Computed values

Ga₂TiO₅ [Pnma] by DFT-r2SCAN -> mass per unit volume 4.97 g cm⁻³, energy above the convex hull of competing phases 84 meV/atom, energy of cohesion 5.54 eV/atom
ordered Sc₀.₅In₁.₅Ga₃O₆N [P3m1] by DFT-HSE06 -> theoretical min. direct gap 2.46 eV, theoretical band gap with SOC 2.46 eV
AgZn₃ [Pmmn] by DFT-r2SCAN -> enthalpy of formation -0.04 eV/atom; vs lab value: AgZn3 (P63/mmc): formation enthalpy -21.8 kJ/mol (298 K)
SrBe₄ZrO₇ [P6₃mc] by DFT-r2SCAN -> modulus of rigidity (G) 116 GPa, modulus of elasticity 291 GPa